Computed values

crystal	space group	system	functional	heat of formation [eV atom⁻¹]	experimental value
Bi<sub>2</sub>Pb<sub>2</sub>Se<sub>5</sub>	P-3m1	-	vdW-DF-cx	-0.45	-
SC16 gallium arsenide	-	-	DFT (r2SCAN)	-0.29	GaAs (F-43m): formation enthalpy -71 kJ/mol (298 K)
Be<sub>2</sub>BaP<sub>2</sub>	I4/mmm	-	r2SCAN+rVV10	-0.88	-
KNb<sub>3</sub>O<sub>8</sub> (potassium triniobate)	P2<sub>1</sub>/c	-	hybrid DFT (HSE06)	-2.67	-
In<sub>2</sub>Sc<sub>2</sub>Rb<sub>2</sub>O<sub>7</sub>	P-31m	-	DFT (r2SCAN)	-2.52	-
BaLiSb	P6<sub>3</sub>/mmc	-	hybrid DFT (HSE06)	-1.11	-
AlHg<sub>2</sub>AgTe<sub>4</sub>	I-42m	-	HSEsol	-0.36	-
Sn<sub>3</sub>CdCu<sub>2</sub>S<sub>8</sub>	R-3m	treated as non-magnetic	DFT (r2SCAN)	-0.53	-
Cd<sub>2</sub>OS	I-42d	-	DFT (r2SCAN)	-0.96	-
TiPN<sub>3</sub>	C2/c	-	DFT (r2SCAN)	-1.02	-
ordered Hf<sub>0.25</sub>Zr<sub>0.75</sub>	P6<sub>3</sub>/mmc	-	DFT (r2SCAN)	0.01	-
Al<sub>2</sub>Co<sub>3</sub>Fe	P-3m1	-	DFT (r2SCAN)	-0.41	-